Calculated properties

We ran PBE on the (11-20) SnGe2Se2Te surface in P3m1 (film thickness 4.2 Å) and found that its mean distance to the nearest neighbour is 2.674 Å, its distance between the film's outermost nuclei is 2.036 Å and its shortest distance between two atoms is 2.615 Å.
We ran PBE on the (11-20) SrMg2N2 surface in P-3m1 (film thickness 7.3 Å) and found that its mean distance to the nearest neighbour is 2.187 Å, its distance between the film's outermost nuclei is 5.544 Å and its shortest distance between two atoms is 2.075 Å.
When a (11-20)-oriented surface of silver bismuth disulfide (AgBiS2) in R-3m (film thickness 8.0 Å) is calculated with PBEsol, the mean distance to the nearest neighbour is 2.469 Å, the distance between the film's outermost nuclei is 6.566 Å and the shortest distance between two atoms is 2.327 Å.
We ran PBEsol on the (110) CsCl-type IrAl surface (film thickness 8.5 Å) and found that its mean distance to the nearest neighbour is 2.539 Å, its distance between the film's outermost nuclei is 6.564 Å and its shortest distance between two atoms is 2.494 Å.